Calculated properties

Calculations on Si2Cl6 adsorbed on Si-terminated CoSi2(111) precovered with 1.3 iPr-amd per nm² (1.49 nm² cell, iPr-amd: N,N'-diisopropylacetamidinate) with rev-vdW-DF2 yield a r_max(Cl–Si), adsorbate-internal bonds of 2.06 Å and a d_Si–Si of the adsorbed species of 2.35 Å. Calculations on SiCl4 on O-precovered (12.3 O/nm²) Ru/Si-terminated CsCl-type RuSi(110) (surface cell area 0.97 nm²) with rev-vdW-DF2 (remark: the surface itself rearranges; the layer rearranges into a lower form than its reference; an adsorbed state may be short-lived; the layer has a lower arrangement that the search missed; the search may have missed a lower arrangement of the layer; may include a further rebuilding of the surface) yield a r_max(Cl–Si), adsorbate-internal bonds of 2.04 Å.